First-principles data

HSE06 run on Al3Ga2PSb4 (R3m), +3% shear deformation between [0001] and [11-20] finished: calculated band gap = 0.65 eV
optB88-vdW run on CoCu5 (C2/m) finished: total magnetic moment per atom = 0.23 μB per atom
OFR2 run on HfSe6TiZr (P312) (remark: doubtful: it includes the strain energy of another functional's geometry) finished: formation enthalpy = -1.37 eV atom⁻¹
r2SCAN run on CN4NbTa4 (P3m1) finished: density of states N(E) averaged over approximately EF ± 0.2 eV = 0.280 states/eV per atom
MACE-MPA-0 (machine-learned potential) run on I4InLi2Tl (P2/m) finished: formation enthalpy = -0.98 eV atom⁻¹
WC run on MgTiZr2 (P4/mmm) finished: formation enthalpy = 0.00 eV atom⁻¹
TM run on FeMgO4 (Pnc2) finished: total magnetic moment per atom = 0.33 μB per atom
PET-MAD-S 1.6 (machine-learned potential) run on GaLa4Mg (P4/mmm) finished: V/N = 30.9 Å³ per atom
HSE06 run on BGaInP3 (P63mc) finished: calculated minimum direct band gap = 0.698 eV, harmonic average of the effective mass of holes over crystal directions = 0.301 m0
r2SCAN run on Ba3Ga3Ge2O14Sb (P321) (remark: without LO-TO splitting) finished: highest Γ-point phonon frequency = 826 1/cm
r²SCAN+rVV10 run on FePt2Ni (P4/mmm) finished: density of states N(E) averaged over approximately EF ± 0.2 eV = 0.598 states/eV per atom, Fermi-surface average of vF = 4.297 10⁵ m/s, spin polarization near EF = -54.71 %, largest atomic spin magnetic moment = 3.445 μB
EAM (force field) run on Al3PtTa2 (P3m1) (remark: doubtful: it relaxed to a cell whose proportions differ from the given one's by over 8%) finished: lowest ω_opt(Γ) (< 0 if imaginary) = -31.47 1/cm